According to HSE06@PBE, the (11-20) face of rhombohedral BaSrF4 (barium strontium fluoride) [R-3m] (8.6 Å thick film) has an ionization potential (IP) of 8.25 eV.